First-principles data

Formula, Functional, ΔE of the hop [eV], Diffusion barrier [eV]
"B diffusion (q = +1) via O-Si⁴⁺-O around site 25 in thick, rough SiO2/Si(001) interface model C (Si-O-Si bond angles of 136° and 142°)", PET-MAD (a learned potential), -0.407, 2.61
"Ge hopping along Si³⁺-Si³⁺-O at a Si(001)/SiO2 interface, model B (entry 1: Si-Si 2.26 Å, Si-O-Si 123°)", PET-MAD (a learned potential), -2.43, 0
"sulfur diffusion via the Si²⁺–O–Si⁴⁺ bridge (across site 15, ∠Si–O–Si = 142°) in Si(001)/SiO2 interface model A", PET-MAD (a learned potential), 0.422, 0.919